Crystal  Space group  Case  Theory  Remark  Result
gaseous CoI2⁻  -  triplet, anion of: cobalt diiodide  ωB97X-D3(BJ)  -  Co-I distance (center to ligand) 2.482 Å; I-Co-I angle 180 degrees
(010) surface of NiSi (indexed in Pnma with b as the shortest axis), initially clean, following adsorption of 0.9 chlorine atoms per nm²  -  reaction 1/2 Cl2(g) → Cl(surface), 1.13 nm^2 surface supercell  RPBE//r²SCAN+rVV10  not checked against measurements; the starting surface has a lower form  mean reaction energy (from zero up to this coverage) -2.07 eV
cobalt disilicide (CoSi2)  -  close-packed step with a triangular microfacet (type B) between (111) terraces, CaF2 structure, single-trilayer step on unreconstructed (331) vicinal, complete Si/Co/Si terraces of width 7.6 Å, next-to-lowest-energy PBEsol edge termination at the center of the chemical potential window, 4-coordinate Si as its least coordinated site, 1 additional Si per edge repeat compared with bulk plus terraces  r²SCAN+rVV10 on rescaled PBEsol geometries  this method missed its lab check  step formation energy per period (chemical potentials midway between the pure elements' limits) 1271 meV; step formation energy per length (chemical potentials midway between the pure elements' limits) 338.6 meV/Å; step formation energy per period (Co-rich, at pure Co's chemical potential) 1595 meV; step formation energy per period (Si-rich, at pure Si's chemical potential) 946 meV
TiI* dissociation to Ti* and I* on γ-TiAl(110) with Al termination  -  -  rev-vdW-DF2  -  Ti-I distance in the transition state (breaking bond) 5.29 Å; magnitude of the transition state's imaginary frequency (rigid slab) 9 cm-1; net Bader charge on the adsorbate in the transition state -0.20 e; zero-point correction to the forward barrier -0.01 eV
the gas-phase dissociative electron attachment e⁻ + CF3CH=CF2 → CF2=CH + CF3⁻  -  parent molecule: 1,1,3,3,3-pentafluoropropene  CCSD(T)//ωB97X-D3(BJ)  not checked against measurements  thermochemical threshold energy at 0 K 3.01 eV
gas-phase reaction SeH(NiPr2) → SeH + NiPr2  -  -  CCSD(T)//PBE0-D3(BJ)  not checked against measurements  bond dissociation enthalpy at 298 K 193.1 kJ/mol
ordinary Ga–O bond in the vicinity of the interface of amorphous HfO2 on amorphous InGa3Zn2O8  -  2.2 Å into the amorphous InGa3Zn2O8 from interface 1, total charge 0, reaction: Ga-O + HF → Ga-F + H-O  RPBE  one path at one site in one model; the bonds that change differ from those named; an end point may not be fully relaxed; more than one step, with one saddle converged; the path dips below its end; the products have a lower arrangement; not checked against measurements  reverse barrier 0.66 eV
(001)Si/SiO2 structure (model no. 2)  -  Si atom (bonded to 4 Si at 2.35 to 2.36 Å; 9.2 Å into the Si from the interface) in a stack  HSE06 ΔSCF  atoms' shifts narrowly missed their lab check; one small model of the interface; the frozen core made Si's shifts 12% too large in test molecules  core-level Si 2p binding-energy shift (relative to the mean line inside the Si) 0.01 eV
P on Mo's site in free-standing monolayer 2H-MoTe2  -  -  HSE06  a lower bound, as the guest's own compounds aren't counted; not checked against measurements  formation energy when neutral (Mo-rich, with P from black P) 3.41 eV; formation energy when neutral (Te-rich, with P from black P) 2.41 eV
gaseous RuHF  -  name: fluorohydridoruthenium  PBE0-D3(BJ)//ωB97X-D3(BJ)  not checked against measurements; a ground state's spin is unsure  vertical ionization energy 9.91 eV; adiabatic ionization energy 8.91 eV; vertical electron affinity 1.66 eV; adiabatic electron affinity 1.75 eV
adsorbate-free Mo(110) surface  -  ordered monolayer of the amine C10H6F17N (R-NH2 → RNH2*, R = 1H,1H,2H,2H-perfluorodecyl), 2.86 molecules/nm², 1 per cell  r²SCAN+rVV10 on rev-vdW-DF2 geometries  not checked against measurements  reaction energy per molecule (from the uncoated surface and the gas, negative if favourable) -2.14 eV; work function of the uncoated surface 4.76 eV
Magnéli phase Ti7O13  -  -  RPBE//rev-vdW-DF2  not checked against measurements; has imaginary modes; open d shells are described poorly without a U; a lower electronic state may exist  harmonic free energy of formation at 200 °C (from solid Ti and O2 gas at 1 bar) -2.507 eV/atom; harmonic free energy of formation at 300 °C (from solid Ti and O2 gas at 1 bar) -2.447 eV/atom; harmonic free energy of formation at 400 °C (from solid Ti and O2 gas at 1 bar) -2.388 eV/atom
initially bare Si(100), with buckled dimers (p(2×2)), after adsorbing 8.5 Cl per nm²  -  removal of one surface atom as SiCl3(g), 1.18 nm² cell  rev-vdW-DF2//r²SCAN+rVV10  not checked against measurements; a rebuilt layer, which a real surface needn't reach; an upper bound  removal energy (at the easiest site found, with any ligands taken from the surface) 2.80 eV
amorphous mixed oxide of indium, gallium and zinc in the atomic proportions 1:3:6  -  Zn atom (neighbours O at 1.87, 1.88 and 1.94 Å; H at 1.66 Å; nearest metal Zn at 3.06 Å; 1.66 Å from the defect) at interstitial H (charge 0; as H on metal; nearest metals Zn at 1.7 Å, Zn at 1.7 Å, Zn at 2.8 Å, Zn at 3.0 Å and Zn at 3.1 Å)  r²SCAN  a learned potential made the glass; the structure isn't a minimum in HSE06; the isotropic part lacks core polarization; this form is never the stable one in HSE06  isotropic ⁶⁷Zn hyperfine coupling -36.2 MHz; principal ⁶⁷Zn hyperfine value (smallest in size) -19.4 MHz; principal ⁶⁷Zn hyperfine value (middle in size) -38.2 MHz; principal ⁶⁷Zn hyperfine value (largest in size) -50.9 MHz
hydroxylated monoclinic HfO2(-111), with 2.3 terminal OH and 2.3 bridging OH per nm²  -  C atom (in C3H9HfO3; bonded to 3 H and O; one of 3 alike) of the adsorbed product of the step O-H* + Hf(OMe)4 → O-Hf(OMe)3* + MeOH, coverage 0.76 per nm²  r²SCAN+rVV10  the product may have lower forms  shortest bond length C-H 1.09 Å; longest bond length C-H 1.10 Å; bond length C-O 1.39 Å; height above the adsorbate-free surface's top heavy atom 4.1 Å
an adlayer of iPr-dad on Al/Co-terminated CoAl(110)  -  1.6 nm² cell, iPr-dad: 1,4-diisopropyl-1,4-diazabutadiene  optB88-vdW//rev-vdW-DF2  not checked against measurements; at best metastable in rev-vdW-DF2; a forced packing, past saturation  mean adsorption energy per adsorbate (negative if bound) (3.1 per nm²) -0.20 eV
GaN, layered hexagonal, buckling suppressed by constraint, In dopant on 8.33% of cation sites  -  zero external stress, random alloy modelled by one Ga44In4N48 SQS  r²SCAN+rVV10  -  volume per cation site 22.83 Å³; c/a ratio 1.422
reaction Al(acac)(CH3)* → Al(acac)* + CH3* on Al-terminated θ-CuAl2(001) precovered with 10.9 O per nm²  -  1.46 nm² cell, acac: acetylacetonate  RPBE//rev-vdW-DF2  the surface itself rearranges; the layer rearranges into a lower form than its reference; the layer has a lower arrangement that the search missed; the barrier may be too high, as the path starts above the reactants' lowest state; counts from the reactant's rearranged layer; the top may be too high, as its layer is in a higher form than the reactant's; may include a further rebuilding of the surface; the path may rise further; only an estimate, as no saddle converged  activation barrier from the adsorbed reactant 3.14 eV
Si2ON2  Cmc21  interstitial H, with the pure elements as reservoirs  r²SCAN with HSE06 band edges  a lower state may be missing; not checked against measurements  formation energy with Fermi level in mid gap 1.43 eV; most stable charge with Fermi level in mid gap 1 e
zincblende Si0.5Ge0.5  -  F interstitial defect, an ordered alloy, charge -1, C3v symmetry, atom: the defect's F, with 1 Si as neighbours  r²SCAN  the cell may be too small; may depend on the cell's size and k-points  single-atom (Einstein) wavenumber (stiffest axis, with all other atoms held) 304 cm-1; single-atom (Einstein) wavenumber (middle axis, with all other atoms held) 246 cm-1; single-atom (Einstein) wavenumber (softest axis, with all other atoms held) 245 cm-1
(Mg, Hf)-codoped w-AlN with Mg on 4.17% and Hf on 4.17% of cation sites  -  zero external stress, random alloy modelled by one Al44Mg2Hf2N48 SQS  r²SCAN+rVV10  -  longitudinal sound speed along c at open circuit 10.09 km/s
free pair of neutral cobalt and lanthanum atoms  -  lowest electronic state found, classical scattering, repulsive part of the potential, vs. center-of-mass energy  scalar-relativistic LDA  not checked against measurements  momentum-transfer cross section (at 100 eV) 3.88 Å²; momentum-transfer cross section (at 300 eV) 2.62 Å²; momentum-transfer cross section (at 1000 eV) 1.52 Å²; momentum-transfer cross section (at 3000 eV) 0.814 Å²
gas-phase ion-pair production with cation rearrangement (e⁻ + AcOH → CH2C(O)OH⁺ + H⁻ + e⁻)  -  parent molecule: acetic acid  r²SCAN-D4//ωB97X-D3(BJ)  not checked against measurements  thermochemical threshold energy at 0 K 11.76 eV
InGaZnO4 quenched into the amorphous state at 3 K ps⁻¹  -  O atom (bonded to 2 In and 1 Ga; 2.86 Å from the defect) at interstitial H (charge -1; as H on metal; nearest metals In at 1.8 Å, Ga at 2.7 Å, Zn at 2.9 Å, Ga at 2.9 Å and In at 2.9 Å)  HSE06 on r²SCAN geometries  such values missed their lab check; a learned potential made the glass; usually not the lowest form at this charge; includes a lasting rearrangement of the glass  quadrupole coupling C_Q of ¹⁷O 5.36 MHz
gaseous SnMe3(OCH2CF3)⁻  -  doublet, anion of: trimethyl(2,2,2-trifluoroethoxo)tin  ωB97X-D3(BJ)  the ion is at best metastable  zero-point energy 4.128 eV
wurtzite GaN doped with 41.7% Sc on the cation sites  -  film orientation (0001), -3% biaxial strain, Ga28Sc20N48 simulation cell, one quasi-random structure  HSE06 on r²SCAN+rVV10 geometries  this method missed its lab check  computed band gap (counting any defect levels) 4.05 eV
bare W(100)  -  recoil ejection of W from the surface, kick along the outward normal to the W atom, which has 9 W-W bonds to the surface and is outermost, 0.80 nm² cell at 0 K, one trajectory after a recoil of 8.911 eV  r²SCAN molecular dynamics  -  gain in potential energy (at 192.06 fs) 7.75 eV; gain in potential energy (at 246.06 fs) 8.10 eV
bond-breaking step that turns adsorbed AlCl2F into adsorbed AlCl2 plus fluorine adatom on Al/Ir-terminated IrAl(110)  -  -  harmonic transition-state theory on r²SCAN+rVV10//rev-vdW-DF2  the same calculation in rev-vdW-DF2 missed its lab check on barriers; the saddle is mainly another motion than the bond's breaking  log10 of the forward rate constant in s⁻¹ (200 °C) 0.7; log10 of the forward rate constant in s⁻¹ (300 °C) 2.9; log10 of the forward rate constant in s⁻¹ (400 °C) 4.4; log10 of the backward rate constant in s⁻¹ (300 °C, per site at unit coverages) 10.0; log10 of the reaction probability per collision from the gas (300 °C) 0.0
4-layer MoS2 with AbA BcB CaC BcB stacking  -  stacking sequence read from the bottom up, capital letters denote anions  r²SCAN+rVV10  -  spacing between the facing atomic planes of layers 1 and 2 (from the bottom) 3.102 Å; spacing between the facing atomic planes of layers 2 and 3 (from the bottom) 3.094 Å; spacing between the facing atomic planes of layers 3 and 4 (from the bottom) 3.102 Å
Ge(110) with a single hydrogen atom chemisorbed on each first-layer germanium atom  -  etch step (*Ge)(*GeH)2GeH + HF(g) → (*Ge)(*GeH)2GeF + H2(g) (HF replacing H), supercell cross-section 1.36 nm²  HSE06-D3(BJ)//r²SCAN+rVV10  r2SCAN+rVV10 missed its lab check on barriers  activation barrier (from the adsorbed state) 1.58 eV; transition-state energy (relative to the separated reactants) 1.45 eV; reverse barrier (from the adsorbed products) 1.74 eV
MoOCl2 adsorbed on Si-terminated Mo5Si3(110)  -  -  rev-vdW-DF2  -  shortest bond from adsorbate Mo to surface Si 2.44 Å; shortest bond from adsorbate Mo to surface Mo 2.83 Å; shortest bond from adsorbate Cl to surface Mo 2.50 Å; shortest bond from adsorbate O to surface Si 1.68 Å; longest Mo-Cl bond length within the adsorbate 2.77 Å; Mo-O bond length within the adsorbate 1.96 Å
H atom transfer from adsorbed SiH2 to the Si-terminated NiSi2(111) surface, leaving SiH*  -  -  rev-vdW-DF2  this method missed its lab check  activation barrier from the adsorbed reactant 0.39 eV